DFT results

Si [Fd-3m], relaxed [100] tensile loading at a fixed hydrostatic pressure of −2 GPa, stress and strain measured from equilibrium at that pressure by r²SCAN -> interatomic distance for the most elongated Si–Si neighbor pair under 12.5% tensile strain 2.442 Å, interatomic distance for the most elongated Si–Si neighbor pair under 15% tensile strain 2.461 Å, interatomic distance for the most elongated Si–Si neighbor pair under 17.5% tensile strain 2.480 Å, interatomic distance for the most elongated Si–Si neighbor pair under 20% tensile strain 2.501 Å, interatomic distance for the most elongated Si–Si neighbor pair under 22.5% tensile strain 2.522 Å, interatomic distance for the most elongated Si–Si neighbor pair under 25% tensile strain 2.542 Å